- AlB2-type YB2 in P6/mmm: vdW-DF2 computed band-gap energy 0.00 eV [experiment: band gap 0 eV (metallic, no gap)]
- LiCuSi4P6 in Cm: DFT (r2SCAN) (remark: doubtful: the gap is so narrow that the bands may be crossed or inverted) computed band-gap energy 0.12 eV